We ran r²SCAN-D4//ωB97X-D3(BJ) on the gas-phase oxidative addition Co(CO)3 + NH3 → CoH(NH2)(CO)3 (remark: the same calculation in ωB97M-V missed its lab check on activation energies) and found that its H(TS) − H(separated reactants) at 298 K on the doublet (S = 1/2) surface is 58.1 kJ/mol.

We ran HSE06 on r²SCAN geometries on a Zn atom (bonded to 4 O; 2.59 Å from the defect) at interstitial H (charge +1; as a hydroxyl; nearest metals Ga at 2.4 Å, Zn at 2.5 Å, Zn at 2.6 Å, Zn at 2.8 Å and Ga at 2.9 Å) in amorphous In-Ga-Zn oxide (In:Ga:Zn = 1:1:2) (remark: such values missed their lab check; a learned potential made the glass) and found that its QCC C_Q for Zn-67 is -18.8 MHz.